With MS-PBEl, we obtain for the (10-10) surface of RhPdO2 in R-3m (5.2 Å film) an electron work function of 4.85 eV.

Calculations on GeHf5Sn2Zr in Amm2 with SevenNet-0 (machine-learned potential) yield a K_0 of 110 GPa.

Calculations on Ga substituting for Hg in NiHgF6 in R-3 (1 in 4) with PBEsol+SOC yield a total spin moment per cell of 1.008 Bohr magnetons, a highest spin magnetic moment among all atomic sites of 0.277 Bohr magnetons and a maximum absolute local orbital moment of 0.015 Bohr magnetons.

Calculations on a neutral K interstitial in Rb2K2OBr2 in I4/mmm (35-atom cell) with SCAN0 yield a calculated max. energy gap near E_F of 2.024 eV and a highest spin magnetic moment among all atomic sites of 0.007 Bohr magnetons.

With TASK, we obtain for Cd3S2Se in Immm a calculated max. energy gap near E_F of 0.865 eV and a calculated energy separation between the highest filled and lowest empty states of 0.865 eV.

With HISS, we obtain for C2HfNb2 in C2/m a density of electronic states g(E) within roughly 0.4 eV on either side of the Fermi level of 0.231 states/eV per atom.

With PBEsol, we obtain for Si substituting for Ga (site 2 of 6) in Ga6PSb5 in Pm (1 in 12) a density of electronic states g(E) within roughly 0.4 eV on either side of the Fermi level of 0.100 states/eV per atom.

Calculations on Zr substituting for Ti (site 1 of 2) in Ti4BiN2S in P-6m2 (1 in 16) with r²SCAN+SOC yield a substitutional energy of 0.04 eV.

Calculations on a neutral Ga vacancy (next to 2 Ga and 6 Mn) in Mn6Ga5 in P63/mmc (44-atom cell) with r2SCAN yield an average outward displacement of the defect's nearest neighbors of -0.067 Å and a largest host-atom relaxation distance of 0.101 Å.

Calculations on a neutral aluminum-site vacancy (V_Al) (11-fold site) in Al4Ir3 in R-3m (supercell of 28 atoms, under aluminum-rich conditions) with HSE06 (remark: doubtful: it includes the strain energy of another functional's geometry) yield an E_form of 4.11 eV.

With BEEF-vdW, we obtain for Cs4O4Ru in I4/m (remark: not the ground state) a magnetic moment per atom of 0.22 μB per atom.

Calculations on Ga3In5 in Fmmm with r2SCAN yield a heat of formation of 0.09 eV atom⁻¹.

With PET-MAD-S 1.6 (machine-learned potential), we obtain for Ge2Ru2Sc in I4/mmm a Hill-averaged shear modulus G_H of 47.66 GPa, an aggregate Young's modulus Y (VRH) of 129.3 GPa, a single-crystal elastic constant C11 of 229.5 GPa, a single-crystal elastic constant C12 of 105.6 GPa, a single-crystal elastic constant C13 of 110.0 GPa and a single-crystal elastic constant C33 of 244.3 GPa.

With WC, we obtain for the (100) facet of As2BaNbRh in I-4m2 (thickness t = 12.2 Å) an electron work function of 3.50 eV.

Calculations on AsS2Y3 in Immm with PBEsol (remark: without LO-TO splitting) yield a highest phonon wavenumber at q = 0 (without LO–TO splitting) of 282 cm^-1.

Calculations on substitutional germanium on the phosphorus site (Ge_P) (site 4 of 4) in As3In7P4 in P1 (1/8 substitution) with HSE06 yield a calculated max. energy gap near E_F of 0.601 eV and a calculated energy separation between the highest filled and lowest empty states of 0.000 eV.

Calculations on Al2Cr3MoV6 in I4mm with r²SCAN-L (remark: doubtful: it includes the strain energy of another functional's geometry) yield a heat of formation of -0.12 eV atom⁻¹.

With PET-MAD-S 1.6+D3(BJ) (machine-learned potential), we obtain for CdTe2Zn in Pmc2_1 a mean atomic volume of 31.1 Å^3/atom.

With LDA, we obtain for AsCsKMg2Sb in Imm2 an effective mass of electrons of 0.12 m_e.

With HISS, we obtain for the (100) facet of Ag4Mg2Sr in I4/mmm (thickness t = 7.2 Å) a calculated bandgap energy of 0.00 eV.

With r2SCAN, we obtain for the (100) facet of In3Pt2Y2 in C2/m (thickness t = 9.5 Å) an electron work function of 3.74 eV.

Calculations on the (101) facet of BiIn in P4/nmm (thickness t = 3.5 Å) with r2SCAN (remark: doubtful: it includes the strain energy of another functional's geometry) yield a surface energy of 0.35 J/m2.

With HSE06, we obtain for stannite CdCu2SnTe4 a calculated energy separation between the highest filled and lowest empty states of 0.670 eV.

With PET-OMat-S (machine-learned potential), we obtain for the (10-10) facet of Ag2AlInSc4 in R-3m (thickness t = 7.0 Å) a surface energy of 1.23 J/m2.